DFT results

We ran hybrid DFT (HSE06) on a Zn atom (bonded to 4 O at 1.96 to 2.02 Å; 2.2 Å from the defect's centre; 1.5 Å into the amorphous In3GaZn2O8 from the interface) at an O vacancy (charge +2; 1.6 Å into the amorphous In3GaZn2O8 from the interface) in a stack of a-HfO2 on a-In3GaZn2O8 (remark: one small model of the interface; includes a wider rearrangement of the stack) and found that its intrinsic-atomic-orbital (IAO) charge of Zn (ground state) is 1.52 e. When a Zn atom (bonded to 5 O at 1.98 to 2.25 Å; 6.8 Å into the amorphous InGaZnO4 from the interface) in a stack of a-HfO2 on a-InGaZnO4 is calculated with hybrid DFT (HSE06) (remark: one small model of the interface), the intrinsic-atomic-orbital (IAO) charge of Zn (ground state) is 1.54 e.